DFT results

With PBEsol, we obtain for Pb3Ge5 (#156) a lattice constant a of 3.951 Å, a c-axis lattice parameter of 16.68 Å, a crystal density of 7.255 g/cm3 and a nearest-neighbor distance averaged over all atoms of 2.571 Å.
Calculations on Li2ZrMoO6 (#148) with LDA yield a lattice constant a of 5.057 Å, a c-axis lattice parameter of 14.18 Å, a crystal density of 4.714 g/cm3 and a nearest-neighbor distance averaged over all atoms of 1.929 Å.
Calculations on Lu3ZrS4 (#221) with r²SCAN yield a lattice constant a of 5.330 Å, a crystal density of 8.161 g/cm3 and a nearest-neighbor distance averaged over all atoms of 2.665 Å.
Calculations on In3Al5N8 (P3m1) (+3% uniaxial strain along [0001]) with PBEsol yield a lattice constant a of 3.237 Å, a c-axis lattice parameter of 21.97 Å, a crystal density of 4.924 g/cm3, a nearest-neighbor distance averaged over all atoms of 1.960 Å, a minimum first-shell coordination distance d_min of In of 2.091 Å and a maximum first-shell In–neighbour separation r_max of 2.222 Å.
Calculations on Fe4Pt3Pd (#65) (+0.5% biaxial strain in the (010) plane) with PBE yield a lattice constant a of 5.473 Å, a b-axis length of 10.85 Å, a c-axis lattice parameter of 3.784 Å, a crystal density of 13.52 g/cm3, a nearest-neighbor distance averaged over all atoms of 2.699 Å and a minimum first-shell coordination distance d_min of Pd of 2.706 Å.
With PBEsol, we obtain for Co2NiSi6 (#164) (-2.4% biaxial strain in the (0001) plane) a lattice constant a of 3.682 Å, a c-axis lattice parameter of 9.384 Å, a crystal density of 5.200 g/cm3, a nearest-neighbor distance averaged over all atoms of 2.270 Å, a minimum first-shell coordination distance d_min of Ni of 2.288 Å and a maximum first-shell Ni–neighbour separation r_max of 2.361 Å.
Calculations on HfVSe4 (#65) (+1% uniaxial strain along [100]) with PBEsol yield a lattice constant a of 8.734 Å, a b-axis length of 8.786 Å, a c-axis lattice parameter of 3.577 Å, a crystal density of 6.598 g/cm3, a nearest-neighbor distance averaged over all atoms of 2.498 Å and a minimum first-shell coordination distance d_min of Hf of 2.578 Å.
With PBE, we obtain for InGaZnO4 (R3m) (+0.75% uniaxial strain along [1-100]) a lattice constant a of 3.377 Å, a c-axis lattice parameter of 26.09 Å, a crystal density of 6.099 g/cm3, a nearest-neighbor distance averaged over all atoms of 2.012 Å, a minimum first-shell coordination distance d_min of Zn of 2.002 Å and a maximum first-shell Zn–neighbour separation r_max of 2.027 Å. As measured, InGaZnO4 (R-3m) has a density of 6.1 g/cm³ (single crystal, epitaxial film, X-ray reflectivity).